Calculated properties

With HSE06 on r2SCAN+rVV10 geometries, we obtain for an unsupported 8-cation-layer (001) slab cleaved from ferroelectric o-HfO2 (Pca21) (P ∥ c, 2 H2O(ads) per face and 1 H⁺ transferred (+ face → − face) per 26 Å² cell) (remark: this method missed its lab check; sensitive to the arrangement of H; the k-mesh can miss a band edge) an IP (bulk VBM, P⁺ surface) of 6.97 eV and a bulk-referenced ionization potential of the negatively polarized surface of 5.88 eV.